hybrid DFT (HSE06) predicts that Cu incorporated on the Si sublattice in zinc-blende SiGe (an ordered alloy, charge -2, spin 1/2, about Cs symmetry, nucleus: Cu with 4 Ge at 2.32 to 2.36 Å, part of the defect, 2.36 Å from the atom with the most spin) (remark: transition-metal guests' couplings missed their lab check; much of the isotropic part may be the PAW potential's error; the orbital term is left out, and may be large) has an isotropic ⁶³Cu hyperfine coupling a of -48.5 MHz.
r²SCAN+rVV10 predicts that the reaction OH* + benzotriazole → C6H4N3* + H2O on a-Al₂O₃ with a surface OH coverage of 7.2 per nm² (1.11 nm² cell) (remark: not checked against measurements; one patch of a glass that a learned potential made; other bonds change too; the slab has a lower form) has a reaction energy (from the separated reactants to the adsorbed products) of -1.11 eV, a reaction energy (from the separated reactants to the separated products) of -0.28 eV and a desorption energy of the gaseous product of 0.83 eV.
rev-vdW-DF2 predicts that SiF₃N(CH₃)₂* → N(CH₃)₂* + SiF₃* on Si-terminated Mo₃Si(110) (remark: this method missed its lab check; DFT didn't follow the whole path) has an activation barrier from the adsorbed reactant of 0.33 eV and an energy of the transition state relative to the gas-phase reactant of -0.26 eV.
DFT (r2SCAN) predicts that V_O defect in amorphous In-Ga-Zn oxide, In/Ga/Zn = 5/1/6 (mean over O sites bonded to 1 In + 1 Ga + 2 Zn) (remark: a learned potential made the glass; not checked against measurements) has an energy relative to the average O site (charge +2) of 0.14 eV.
r²SCAN ΔSCF gives an O atom (of a hydroxyl; neighbours Ga at 1.90 Å (which has 4 O), Zn at 2.00 Å (4 O); H at 0.974 Å; 0.97 Å from the defect) at interstitial H (charge -1; as a hydroxyl; nearest metals Ga at 2.4 Å, Zn at 2.7 Å, Ga at 2.8 Å, Zn at 2.8 Å and Zn at 3.0 Å) in amorphous In-Ga-Zn oxide (In:Ga:Zn = 3:1:1) (remark: a learned potential made the glass; it may ionize in a larger cell; metals trap two of the electrons, and in HSE06 such forms are almost never as stable as charge +1; includes a lasting rearrangement of the glass; without the cell's charged background, about 0.2 eV higher per unit of positive charge) a core-level O 1s binding-energy shift (relative to its element's mean in the defect-free film) of 1.49 eV.
r²SCAN+rVV10 gives wurtzite GaN alloyed with In at 8.33% of the cation sites ((0001) film at 0% biaxial strain, one quasi-random Ga44In4N48 cell, single domain) a clamped-ion piezoelectric constant e33 of -0.86 C/m², an internal-strain part of the piezoelectric constant e33 of 1.71 C/m² and a clamped-ion elastic constant C33 of 449 GPa.
DFT (r2SCAN) gives a Ga atom (bonded to 4 O at 1.81 to 1.91 Å) in Ga-Zn-O in the amorphous phase (Ga:Zn at. ratio 1:1) (defect-free, quenched sample 1) (remark: such values missed their lab check; a learned potential made the glass) a quadrupole coupling C_Q of ⁷¹Ga of 20.1 MHz and a field-gradient asymmetry η of 0.69.
DFT-PBEsol gives perovskite (SrTiO₃)_8 containing 1 Ti-site Mg and 2 Sr-site La (lowest arrangement found, stress-free, space group P1, pseudocubic axes a ≤ b ≤ c) (remark: the same calculation in r2SCAN+rVV10 missed its lab check; functionals disagree on how polar it is; the cell is polar, so this may be a frozen ferroelectric's response; omits the quantum motion that keeps real SrTiO3 non-polar) a soft-mode frequency along a of 96 cm-1, a soft-mode frequency along b of 96 cm-1, a soft-mode frequency along c of 43 cm-1, a soft-mode share of the ionic permittivity along a of 0.11, a soft-mode share of the ionic permittivity along b of 0.41 and a soft-mode share of the ionic permittivity along c of 0.12.
scalar-relativistic CCSD(T) gives an isolated Cr⁰–Hf⁰ atom pair (lowest electronic state found, head-on collision, by centre-of-mass energy) (remark: not checked against measurements; lacks spin-orbit coupling, which matters here) a distance of closest approach (at 30 eV) of 1.259 Å and a distance of closest approach (at 100 eV) of 1.034 Å.
scalar-relativistic ωB97M-V gives an isolated pair of neutral Al and Kr atoms (lowest electronic state found, spin-unrestricted) (remark: unlike r2SCAN's) a net number of unpaired spins (0.3 Å apart) of 3 and a net number of unpaired spins (0.5 Å apart) of 1.
HSE06 on r²SCAN geometries gives an O atom (bonded to 3 In and 1 Ga; to 2 In and 1 Ga without the defect; 3.90 Å from the defect) at an O vacancy (charge 0; the missing O was bonded to 3 In; nearest metals In at 1.9 Å, In at 2.1 Å, In at 2.4 Å, Ga at 3.3 Å and Ga at 3.6 Å) in amorphous InGaZnO4 of low density (4.75 g/cm³) (remark: such values missed their lab check; a learned potential made the glass) a quadrupole coupling C_Q of ¹⁷O of 3.47 MHz.
binary-encounter-Bethe (BEB) theory on Hartree-Fock orbitals with an ωB97M-V threshold gives gaseous Si(tBu)F2 (name: (tert-butyl)difluorosilicon) (remark: not checked against measurements) an electron-impact ionization rate coefficient (Maxwellian electrons, kT = 2 eV) of 2.9e-16 m³/s, an electron-impact ionization rate coefficient (Maxwellian electrons, kT = 3 eV) of 2.2e-15 m³/s, an electron-impact ionization rate coefficient (Maxwellian electrons, kT = 5 eV) of 1.5e-14 m³/s and an electron-impact ionization rate coefficient (Maxwellian electrons, kT = 10 eV) of 8.5e-14 m³/s.
RPBE gives boron at the Σ9 (114)[1-10] symmetric tilt grain boundary in fcc rhodium (one solute atom per 1.23 nm²) (remark: only its sign in r2SCAN was checked against measurements; the fracture surfaces are metastable) a Rice-Wang change in the work of separation per solute atom (negative if embrittling) (solute at its most stable site on either fracture surface) of -0.48 eV.
DFT (LDA) predicts that antipolar orthorhombic Pbca ZrO₂ with cation fractions of 12.5% yttrium and 12.5% tantalum (stress-free, one quasi-random Zr24Y4Ta4O64 cell) (remark: not checked against measurements) has an energy relative to the polar Pca21 phase of -12.3 meV per formula unit.
transition-state theory on rev-vdW-DF2//r²SCAN+rVV10 gives the reaction H2(g) → H* + H* (dissociative adsorption; H goes to the In adatom and H to the In rest atom) at an adatom and the nearest rest atom (bare In and bare In) on InN(0001)-(2×2)-In_ad, clean surface (1.30 nm² cell) (remark: r2SCAN+rVV10 missed its lab check on barriers; its electronic state is in doubt; the path was followed in a higher electronic state) a log10 of the rate of crossing the barrier in s⁻¹ (from the gas at 1 Torr, per free site, 400 °C) of 0.1, a log10 of the rate of crossing the barrier in s⁻¹ (from the gas at 1 Torr, per free site, 550 °C) of 0.7 and a log10 of the rate of crossing the barrier in s⁻¹ (from the gas at 1 Torr, per free site, 700 °C) of 1.2.
RPBE gives Hf incorporated on the Ni sublattice in nickel monosilicide (space group Pnma, orthorhombic) (remark: not checked against measurements) a formation energy relative to that of Hf's most stable site (extreme Ni-rich limit, where a native defect costs no energy) of 2.48 eV, a formation energy relative to that of Hf's most stable site (extreme Si-rich limit, where a native defect costs no energy) of 0.00 eV and a formation energy relative to that of Hf's most stable site (chemical potentials midway between their two extremes) of 0.61 eV.
transition-state theory on optB88-vdW//r²SCAN+rVV10 predicts that the reaction C5H13O2Si* + H2 → C5H14O2Si + H* at a full inhibitor layer of trimethoxy(propyl)silane (bound by Si(nPr)(OMe)3 → SiC5H13O2* + CH2O* + ½ H2; 2.0 per nm²) on clean (110) facet of W (1.48 nm² cell, gas at 10 Pa) (remark: r2SCAN+rVV10 missed its lab check on layers' densities and losses; the reference surface relaxed to a lower form) has a Arrhenius activation energy of desorption of the gaseous product (250 °C) of 1.30 eV and a log10 of the rate constant of desorption of the gaseous product in s⁻¹ (250 °C) of 9.0.
DLPNO-CCSD(T)/CBS//B3LYP-D4 plus ωB97M-V/SMD solvation with no outer waters predicts that the aqueous equilibrium [Al(H2O)6]³⁺ + C2O4²⁻ ⇌ [Al(C2O4)(H2O)4]⁺ + 2 H2O (ligand, in any protonation state: oxalate) (remark: the same calculation in ωB97M-V/SMD missed its lab check; the method's mean absolute error on like measurements is 9.5 log units) has a log10 of the binding constant at 25 °C of 25.6.
r²SCAN+rVV10 predicts that hydroxylated anatase TiO₂(001) at 4.7 terminal OH per 100 Å² after adsorbing 4.7 HF per 100 Å² (1.28 nm² cell) (remark: a rebuilt layer, which a real surface needn't reach) has a mean Bader charge before the modification (lifted surface O bonded to 1 H of the added atoms) of -1.17 e and a mean Bader charge after the modification (lifted surface O bonded to 1 H of the added atoms) of -1.22 e.
harmonic transition-state theory on rev-vdW-DF2 gives P(CH₃)₃* dissociation into P(CH₃)₂* and CH₃* on the Al-terminated θ-CuAl₂(001) surface (remark: this method missed its lab check on barriers) a log10 of the forward rate constant in s⁻¹ (200 °C) of -3.1, a log10 of the forward rate constant in s⁻¹ (300 °C) of -0.2, a log10 of the forward rate constant in s⁻¹ (400 °C) of 1.8, a log10 of the backward rate constant in s⁻¹ (300 °C, per site at unit coverages) of -3.1 and a log10 of the reaction probability per collision from the gas (300 °C) of -6.6.
B2GP-PLYP-D3(BJ)//ωB97X-D3(BJ) predicts that dissociative electron capture by WF yielding W⁻ + F in the gas phase (remark: not checked against measurements) has a thermochemical threshold energy at 0 K of 4.46 eV.
DD-RSH-CAM + a hydrogenic model with r²SCAN's band mass gives a Li interstitial defect in GeSi₃ (space group P-4m2, tetragonal) (an ordered alloy) (remark: a lower state may be missing; this method missed its lab check) a transition level above valence band (+1/0) of 0.87 eV and a transition level below conduction band (+1/0) of 0.03 eV.
RPBE ΔSCF on r²SCAN+rVV10 geometries predicts that a surface Ir atom (bonded to 9 Ir, and to Cl and Ti of the adsorbate; 0.1 Å above the adsorbate-free surface's top heavy atom) beside intact adsorbed TiCl4 on uncovered (111) face of iridium (coverage 0.98 per nm²) (remark: its lab check passed, but had no case like this) has a core-level Ir 4f7/2 binding energy (from the Fermi level, calibrated to one measured line) of 60.56 eV and a core-level Ir 4f7/2 binding-energy shift (relative to the substrate's own line) of -0.25 eV.
r²SCAN molecular dynamics predicts that one impact of a neutral 25 eV Cl atom on clean (-111) surface of monoclinic HfO₂ (incident along the normal, aimed at a point 0.1 Å from the highest Hf atom, on a line that passes 1.69 Å from O at the top and 0.10 Å from Hf 0.9 Å below the top, slab at 0 K, depths below the host's highest atom, negative above it) (remark: one trajectory, not a mean) has a kinetic energy of the slab (at 33.9 fs) of 11.85 eV, a kinetic energy of the slab (at 42.1 fs) of 11.64 eV, a kinetic energy of the slab (at 50.1 fs) of 10.15 eV, a kinetic energy of the slab (at 58.3 fs) of 9.21 eV, a kinetic energy of the slab (at 98.8 fs) of 4.95 eV and a kinetic energy of the slab (at 139 fs) of 4.45 eV.